Calculated properties

## CeO (Fm3̄m), neutral oxygen vacancy defect, 32-atom host supercell, Ce-rich regime
HSE06 results
remark: doubtful: it includes the strain energy of another functional's geometry
formation enthalpy: 0.7 eV

## Ni8CuAu (C2/m)
PBEsol results
remark: doubtful: it relaxed to a cell whose proportions differ from the given one's by over 8%
density of states N(E) averaged over approximately EF ± 0.4 eV: 1.435 states/eV per atom
electron spin polarization in an energy window around EF: -58.86 %
GH: 84.30 GPa
Hill-averaged Young's modulus: 223.6 GPa
maximum zone-centre phonon frequency ω_max of the modelled cell: 292.4 cm-1
maximum spin magnetic moment on a single atom: 0.649 Bohr magnetons

## fcc Rh
r2SCAN results
cell length a: 11.40 Å
measured: a = 3.797 Å (fcc, 293 K)

## CaPt2 (P63/mmc)
HSE06 results
remark: doubtful: it includes the strain energy of another functional's geometry
heat of formation: -0.9 eV/atom